Simulation summary

AlN(0001) surface with 3/4 of the topmost Al atoms terminated by NH2 and the remaining 1/4 by NH3, surface N atom (bonded to 2 H, N and Al; donating 2 H bonds to N; level with the adsorbate-free surface's top heavy atom) beside reacted F2 (split into HF (with H from the slab, with no bond to the surface) and F (on Al)), coverage 1.00 per nm² by HSE06 ΔSCF on r²SCAN+rVV10 geometries (remark: its lab check passed, but had no case like this; the slab has an unscreened polarization field; the slab's own field lowers the top's lines by roughly 0.55 eV against the substrate's; other products may be lower) → BE(N 1s) relative to E_vac of the surface prior to adsorption (single-line experimental calibration) 404.27 eV, binding energy offset of the nitrogen 1s photoemission peak from the substrate's own peak 3.51 eV
β-Si3N4(0001) with 6.0 NH2 and 6.0 NH per nm², surface N atom (bonded to 2 Si, and to Zn of the adsorbate; 1.4 Å below the adsorbate-free surface's top heavy atom) beside the adsorbed product of the step N-H* + ZnEt2 → N-ZnEt* + C2H6, coverage 0.67 per nm² by HSE06 ΔSCF on r²SCAN+rVV10 geometries (remark: its lab check passed, but had no case like this; the product may have lower forms) → BE(N 1s) relative to E_vac of the surface prior to adsorption (single-line experimental calibration) 399.76 eV, binding energy offset of the nitrogen 1s photoemission peak from the substrate's own peak -0.67 eV
α-cristobalite SiO2(101) with 4.9 single silanols per nm², N atom (in C2H7NSi; bonded to 2 C and Si; accepting an H bond from O) of the adsorbed product of the step O-SiH(NMe2)2* + H → O-SiH(NMe2)* + HNMe2 (earlier: SiH(NMe2)3 binds at O-H and loses NMe2 as HNMe2), coverage 0.61 per nm² by r²SCAN ΔSCF on r²SCAN+rVV10 geometries (remark: its lab check passed, but had no case like this; the product may have lower forms) → BE(N 1s) relative to E_vac of the surface prior to adsorption (single-line experimental calibration) 404.79 eV
bare Ru(0001), N atom (bonded to 2 C and Mo) of intact adsorbed Mo(NMe2)4, coverage 0.99 per nm² by RPBE ΔSCF on r²SCAN+rVV10 geometries (remark: its lab check passed, but had no case like this; the hole is probably overscreened in this small cell; a charge-transfer final state, so the main line may lie higher) → binding energy Eb of the nitrogen 1s level with respect to the Fermi energy after calibration to one experimental line 397.77 eV